PBEsol on r2SCAN+rVV10 geometries predicts that a free-standing (111) film of 5 cation layers cut from rhombohedral (R3) HfO2 (indexed on a 5.1 × 5.1 × 5.1 Å cell, with 4 H2O taken up on each face per 44 Å² cell, faces named by its polarization as cut) (remark: not checked against measurements; the film left that phase as it relaxed, and what it became depends on the search) has a surface excess energy per unit area relative to the parent crystal and gaseous H2O at 0 K, averaged over both sides of -0.668 J/m^2 and a formation energy relative to monoclinic P21/c bulk and gas-phase H2O at 0 K of 8.8 meV per cation. LDA on r2SCAN+rVV10 geometries predicts that a free-standing (111) slab of polar orthorhombic (Pca21) Hf0.5Zr0.5O2 with 5 cation layers (1×2 slab, polar along c, layer-by-layer Hf/Zr ordering, each 91 Å² cell carrying 1 added F⁻ on its positive face and 1 F in place of O on its negative face) (remark: not checked against measurements; includes the effect of the field from its faces' net charge) has a slab excess energy over the bulk crystal and isolated HF and H2O at 0 K, divided by the combined area of both faces of 1.260 J/m^2, an E_form referenced to monoclinic P21/c bulk and free molecular HF and H2O at 0 K of 400.4 meV per cation and an energy change ΔE on adding charges to the faces of the bare film by uptake of HF and loss of H2O (per pair, negative when favoured) of -3.737 eV. one-shot HSE06 on r2SCAN+rVV10 orbitals and geometries gives a free-standing (111) film of 2 cation layers cut from monoclinic (P21/c) ZrO2 (in-plane lattice relaxed, with areas as cut, bare) (remark: not checked against measurements; the film left that phase as it relaxed, and what it became depends on the search) a surface excess energy per unit area relative to the parent crystal, averaged over both sides of 0.811 J/m^2 and an energy above the bulk monoclinic (P21/c) polymorph of 625.3 meV per cation. LDA on r2SCAN+rVV10 geometries gives an unsupported w-AlN(0001) film (P6_3mc, 10 cation layers) (before adsorption) (remark: not checked against measurements; unsure, as the film's gap is nearly or fully closed in r2SCAN+rVV10; includes the effect of the field from its faces' net charge) a surface excess energy per unit area relative to the parent crystal, averaged over both sides of 3.849 J/m^2 and a total energy with respect to the bulk wurtzite structure (space group P63mc) of 400.3 meV per cation. r2SCAN+rVV10 predicts that an unsupported 2-cation-layer slab model of the brookite TiO2 (001) surface (9.2 x 5.4 x 5.1 Å reference cell for hkl, uncovered surfaces) (remark: not checked against measurements; the film left that phase as it relaxed, and what it became depends on the search) has a surface excess energy per unit area relative to the parent crystal, averaged over both sides of 0.954 J/m^2 and an absolute difference in E_vac between the top and bottom surfaces of 0.00 eV. r2SCAN on r2SCAN+rVV10 geometries gives a free-standing (0001) film of 2 cation layers cut from wurtzite (P63mc) ZnO (bare, faces named by its polarization as cut) (remark: not checked against measurements; the film left that phase as it relaxed, and what it became depends on the search) a surface excess energy per unit area relative to the parent crystal, averaged over both sides of 0.793 J/m^2, a total energy with respect to the bulk wurtzite structure (space group P63mc) of 447.6 meV per cation and an E_vac(P+ face) − E_vac(P− face) of -0.02 eV.